First-principles data

According to r2SCAN on HSE06 geometries, the germanium-nitrogen pair (Ge_Al–Nᵢ) in wurtzite aluminium nitride (charge -1, spin 1/2, about Cs symmetry, nucleus: Al with 4 N at 1.87 to 1.89 Å, 4.94 Å from the atom with the most spin, mean of 2 alike) (remark: this charge is never the stable one; the isotropic part lacks core polarization) has a ²⁷Al Fermi contact coupling A_iso of 15.9 MHz and an axial part b of the aluminum-27 hyperfine interaction (A∥ = A_iso + 2b) of 0.82 MHz.
At the hybrid DFT (HSE06) level, the magnesium-zirconium pair (MgAl–ZrAl) in sapphire (aluminium oxide) (charge +1, spin 1/2, about C1 symmetry, nucleus: Al with 6 O at 1.85 to 1.96 Å, 1.94 Å from the atom with the most spin) (remark: the isotropic part lacks core polarization) shows a ²⁷Al Fermi contact coupling A_iso of -13.3 MHz and an axial part b of the aluminum-27 hyperfine interaction (A∥ = A_iso + 2b) of 0.84 MHz.